We ran r2SCAN with HSE06 band edges on Mg at an interstitial site (Mg$_{i}$) in ordered ZnSe$_{0.25}$S$_{0.75}$ [P-43m] (alloy with ordered site occupancies) (remark: a lower state may be missing; the guest may have taken a host atom's site; the host's gap may be too narrow) and found that its transition level above valence band (+2/0) is 2.40 eV and its transition level below conduction band (+2/0) is 0.63 eV.

When a single Pt atom adsorbed on monolayer 1T-PtS$_{2}$ is calculated with transition-state theory on PBEsol with r2SCAN+rVV10's prefactor (remark: the same calculation in r2SCAN+rVV10 missed its lab check on barriers), the rate per path of hopping in the easiest direction (25 °C) is 4.4e+10 s⁻¹ and the rate per path of hopping in the easiest direction (100 °C) is 9.6e+10 s⁻¹.

We ran r2SCAN on Cl on Te's site next to interstitial H in zinc-blende CdTe [F-43m] (charge 0) (remark: such values missed their lab check, which had only other elements) and found that its initial-state Cd 3d binding-energy shift from the perfect crystal (one atom 2.2 Å from the defect's centre) is -0.06 eV, its initial-state Cd 3d binding-energy shift from the perfect crystal (one atom 2.4 Å from the defect's centre) is -0.07 eV, its initial-state Cd 3d binding-energy shift from the perfect crystal (mean over 2 atoms 3.4 Å from the defect's centre) is 0.02 eV, its initial-state Te 3d binding-energy shift from the perfect crystal (mean over 2 atoms 4.3 Å from the defect's centre) is -0.07 eV, its initial-state Te 3d binding-energy shift from the perfect crystal (mean over 2 atoms 4.4 Å from the defect's centre, the lower in value of 2 sorts there) is -0.08 eV and its initial-state Te 3d binding-energy shift from the perfect crystal (one atom 4.4 Å from the defect's centre, the higher in value of 2 sorts there) is 0.07 eV.

When Hg on Si's site in α-quartz SiO2 [P3221] (charge +1, spin 3/2, about C1 symmetry, nucleus: Si with 4 O at 1.59 to 1.69 Å, 3.96 Å from the atom with the most spin) is calculated with DD-PBE0 on HSE06 geometries (remark: a lower, rearranged state exists; the ground state is unsure), the net spin on the atom (in its Voronoi cell) is -0.012 electrons.

When SiCl3CH2CHCH2 adsorbed on Ni/Si-terminated NiSi(010) (axes b < a < c) is calculated with rev-vdW-DF2, the zero-point energy change on adsorption is 0.03 eV, the net Bader charge on the adsorbate is -1.26 e, the work function change on adsorption (one adsorbate per 1.16 nm²) is -0.37 eV and the highest harmonic wavenumber of the adsorbate is 2949 cm-1.

We ran optB86b-vdW on r2SCAN geometries on a Sb substitutional on Ta (SbTa) in tantalum mononitride [P-6m2] (remark: not checked against measurements) and found that its solution energy (against bulk Sb and bulk Ta) is 5.70 eV.

We ran HSE06 on r2SCAN geometries on an O atom (neighbours Zn at 1.93 Å (which has 4 O), Zn at 1.96 Å (4 O), In at 2.16 Å (6 O), Zn at 2.28 Å (5 O); 3.98 Å from the defect) at an O vacancy (charge 0; the missing O was bonded to 1 In and 3 Zn; nearest metals Zn at 1.5 Å, Zn at 1.7 Å, Zn at 1.8 Å, In at 2.8 Å and In at 2.9 Å) in amorphous In-Zn-O with In:Zn = 1:2 (remark: such values missed their lab check; a learned potential made the glass) and found that its quadrupole coupling C_Q of ¹⁷O is 2.07 MHz and its field-gradient asymmetry η is 0.28.

When a vacant N site complexed with an Y substitutional on Al (VN–YAl) in wurtzite aluminum nitride [P6$_{3}$mc] (charge -2, spin 1/2, about Cs symmetry, nucleus: Al with 3 N at 1.93 to 1.99 Å, 2.84 Å from the atom with the most spin, mean of 2 alike) is calculated with DD-PBE0 on HSE06 geometries, the quadrupole coupling eQVzz/h of ²⁷Al is -7.10 MHz and the net spin on the atom (in its Voronoi cell) is 0.168 electrons.

We ran B3LYP-D4/C-PCM on hydrolysis of Si-O in Si(OH)$_{3}$-OGe(OH)$_{3}$ by H2O with NH$_{3}$ assistance, in water, cluster model of the SiGe oxide (3 extra explicit H2O, [etchant] = 1 M, associative pathway) (remark: this method missed its lab check) and found that its Gibbs energy rise at 25 °C (between the two points that set ωB97M-V's barrier) is 74.7 kJ/mol.

When Co_4 cluster on the bare (0001) surface of hexagonal La$_{2}$O$_{3}$ (no chemical reaction with the support) is calculated with rev-vdW-DF2 (remark: the same calculation in r2SCAN+rVV10 missed its lab check), the energy of the heaped or upright form less the flat-lying form is -0.32 eV.

When the Cl dopant at the O site of amorphous In-Ga-O with cation ratio In:Ga = 1:5 (Fermi level at the conduction-band minimum, relative to ½Cl$_{2}$ and ½O$_{2}$) is calculated with HSE06 (relaxed in HSE06) (remark: a learned potential made the glass; not checked against measurements; some of its traps are shallow in r2SCAN, and may ionise in a larger cell), the standard deviation over sites of the formation energy (charge -1) is 0.59 eV.

We ran spin-polarized r2SCAN+rVV10 on geometries relaxed without spin on a wurtzite-phase Al$_{0.75}$Sc$_{0.25}$N(0001) layer between two vanadium (110) contacts held at the same potential (8 cation planes, ordered, zigzag minority-cation chains, bcc V matched to film, single domain) (remark: the same calculation in r2SCAN+rVV10 missed its lab check; the electrode is strained by up to 5.3%; an interface reacted; includes any change in the interface's bonding) and found that its change in the electron barrier on polarization switching (pointing away from the electrode minus toward it) is -0.59 eV.

When the etch step *SnF2 + *O + HF(g) + HF(g) → *SnF2-F + *O-H + HF(g) (HF splitting its H-F bond over SnF2 and O, with a second HF as the proton's relay) on rutile SnO$_{2}$(110) fluorinated to 4.7 terminal F and 4.7 bridging F per nm² (before the step the site Sn has bonds of 2.02, 2.02, 2.03 and 2.03 (to O) and 2.08 and 2.08 Å (to F), 1.29 nm² slab cell) is calculated with r2SCAN+rVV10 (remark: sensitive to the slab's thickness), the calculated gap of the thin slab with its surface states (before the step) is 2.16 eV, the calculated gap of the thin slab with its surface states (at the transition state) is 2.19 eV and the calculated gap of the thin slab with its surface states (after the step, with any gaseous product gone) is 2.13 eV.

We ran PBEsol on a vacant Al site complexed with O at an interstitial site (Va$_{Al}$–O$_{i}$) in Al$_{6}$Re [Cmcm] (vacancy on the 8f Al site, in a hole beside the vacant site) (remark: not checked against measurements) and found that its formation energy relative to that of another arrangement of the same pair is -0.16 eV, its formation energy relative to that of O's most stable site (extreme Al-rich limit, where a native defect costs no energy) is 1.51 eV, its formation energy relative to that of O's most stable site (extreme Re-rich limit, where a native defect costs no energy) is 1.08 eV and its formation energy relative to that of O's most stable site (chemical potentials midway between their two extremes) is 1.29 eV.

When the reaction O-H* + Fe(iPr-amd)2 → O-Fe(iPr-amd)* + HiPr-amd (first ligand exchange; iPr-amd = N,N'-diisopropylacetamidinato) on hydroxylated monoclinic HfO$_{2}$(-111) with 2.3 terminal and 2.3 bridging OH/nm² (cell cross-section 1.31 nm² parallel to the surface) is calculated with rev-vdW-DF2//r2SCAN+rVV10 (remark: r2SCAN+rVV10 missed its lab check on barriers; crowded by its periodic images), the activation barrier (from the adsorbed state) is 0.49 eV, the transition-state energy (relative to the separated reactants) is -0.77 eV and the reverse barrier (from the adsorbed products) is 0.89 eV.

We ran PBEsol + non-self-consistent spin-orbit coupling on rescaled r2SCAN geometries on a free-standing 0.97 nm diameter [110] nanowire of osmium monosilicide [Pm-3m] (24 atoms/cell, cell formula Os$_{12}$Si$_{12}$, 300 K, I ∥ wire axis) (remark: not checked against measurements) and found that its ballistic conductance (Fermi level shifted by -0.2 eV) is 6.84 G₀, its ballistic conductance (Fermi level shifted by -0.1 eV) is 6.11 G₀, its ballistic conductance (Fermi level shifted by +0.1 eV) is 6.47 G₀ and its ballistic conductance (Fermi level shifted by +0.2 eV) is 6.21 G₀.

When a Mn substitutional on Ba (MnBa) in tetragonal perovskite BTO is calculated with r2SCAN with HSE06 band edges (remark: the perfect host is probably unstable at 0 K; not converged with the cell's size; less sure for a partly filled d or f shell; the carriers may be the host's own; a charge may not be stable; the host's gap is unsure; this method missed its lab check), the transition level above valence band (+2/+1) is 0.34 eV and the transition level below conduction band (+2/+1) is 2.97 eV.

We ran PBEsol on r2SCAN geometries on substitutional La on the Ta site in amorphous Ta$_{75}$Si$_{25}$ (average over sites) (remark: not checked against measurements; a learned potential made the glass) and found that its substitution energy (against bulk La and bulk Ta) is 2.72 eV.

We ran r2SCAN with semicore states on an In atom (bonded to 6 O at 2.10 to 2.44 Å) in amorphous In-Ga-O with In:Ga = 3:1 (non-defective cell, melt-quench realization 8) (remark: such values missed their lab check, which had only other elements; a learned potential made the glass) and found that its quadrupole coupling C_Q of ¹¹⁵In is 306 MHz.

We ran r2SCAN+rVV10 on Se-doped layered hexagonal ZnO, held flat, with Se on 4.17% of anion sites (no applied stress or strain, modeled with a Zn$_{48}$O$_{46}$Se$_{2}$ cell) (remark: not checked against measurements) and found that its energy relative to the wurtzite phase is 145.0 meV per formula unit.

We ran rev-vdW-DF2 on the reaction SiH2I2* → SiHI2* + H* on Ru/Si-terminated CsCl-type RuSi(110) precovered with 5.1 I per nm² (0.97 nm² cell) (remark: this method missed its lab check on clean surfaces' barriers) and found that its activation barrier from the adsorbed reactant is 0.55 eV and its energy of the transition state relative to the gas-phase reactant is 0.02 eV.

When the elementary step HCOOH* → HCO* + OH* over Ir(211) at a (Cp) precoverage of 1.6 per nm² (1.82 nm² of surface per periodic cell) is calculated with r2SCAN+rVV10//rev-vdW-DF2 (remark: the same calculation in rev-vdW-DF2 missed its lab check on clean surfaces' barriers; the clean surface's cell may differ in width), the energy of the transition state less that on the clean surface, both relative to the gas is 0.00 eV.

We ran HSE06 band edges on the r2SCAN+rVV10 line-up on a ferroelectric o-phase (Pca21) HfO$_{2}$ (111) layer between two grounded Ru (0001) contacts (6 cation planes thick, hcp Ru strained to fit the film, abrupt single-domain model, polarization counted from cubic fluorite, with 1/2 O added for each outermost cation at its top interface, polarized away from the top interface) (remark: this method missed its lab check) and found that its electron barrier (interface that the polarization points away from) is 3.10 eV, its electron barrier (interface that the polarization points toward) is 2.76 eV, its hole barrier (interface that the polarization points away from) is 2.99 eV and its hole barrier (interface that the polarization points toward) is 3.32 eV.

When a surface Ti atom (bonded to 5 O, and to O of the adsorbate; 0.7 Å below the adsorbate-free surface's top heavy atom) beside intact adsorbed H2O2 on pristine (101) facet of anatase TiO$_{2}$ (surface concentration Γ = 0.86 nm⁻²) is calculated with PBEsol ΔSCF on r2SCAN+rVV10 geometries (remark: less sure for a transition metal in a compound), the core-level Ti 2p3/2 binding-energy shift (relative to the substrate's own line) is 0.01 eV.